## monoclinic hafnium niobium oxide Hf3NbO8 [P2/m, no. 10]
LAK results
remark: doubtful
density of states N(E) averaged over approximately EF ± 0.4 eV: 0.213 states/eV per atom

## ScAlO3 [C2/m], on the lattice of ScGaO3
PBEsol results
computed direct gap Eg,dir: 4.234 eV

## trigonal indium aluminum antimonide InAlSb2 [P3m1, no. 156], uniaxial [11-20] strain of -0.75%
HSE06@PBE results
computed direct gap Eg,dir: 0.965 eV

## cubic BaHg intermetallic [Pm-3m, no. 221]
optB86b-vdW results
density of states N(E) averaged over approximately EF ± 0.2 eV: 0.698 states/eV per atom
mean Fermi speed: 6.725 10⁵ m/s

## hexagonal Co6VGe3Si3 [P6mm, no. 183]
PET-OMat-S (machine-learned potential) results
formation energy: -0.3 eV atom⁻¹

## CdMn2SiO5 [P4/nmm]
r2SCAN results
net magnetic moment μ: 0.0 μ_B/atom

## GeSb2S4 [R3m]
LAK results
CBM effective mass: 0.28 m₀

## monoclinic Zn6SSe5 [Cm, no. 8]
PBE results
CBM effective mass: 0.10 m₀

## rhombohedral indium gallium aluminum oxide InGaAl2O6 [R3, no. 146]
GW (G0W0@PBE) results
computed direct gap Eg,dir: 5.371 eV

## Al3P2As [Imm2]
PBE results
formation energy: -0.6 eV atom⁻¹

## GeInSbTe4, 2D form
r2SCAN results
remark: doubtful
EA: 4.9 eV

## La3TiAl2O9 [Cmmm], +1.6% biaxial strain in the (001) plane
WC results
net magnetic moment μ: 0.1 μ_B/atom

## TaW6Mo [P2/m], +1% biaxial strain in the (001) plane
PBE results
density of states N(E) averaged over approximately EF ± 0.2 eV: 0.426 states/eV per atom
energy difference ΔE with respect to the unstrained lattice: 4.684 meV/atom
avg. in-plane stress (+ = tension): 4.676 GPa

## GaAlSb2 [P-4m2]
WC results
computed direct gap Eg,dir: 0.552 eV

## monoclinic PtN6H12O4 [C2/m, no. 12]
rev-vdW-DF2 results
remark: doubtful: the cells may be in different spin or electronic states, so their differences needn't come from the stated change
formation energy: -0.4 eV atom⁻¹

## tetragonal lanthanum iron scandium oxide La2FeScO6 [P4/mmm, no. 123]
PBEsol results
net magnetic moment μ: 0.2 μ_B/atom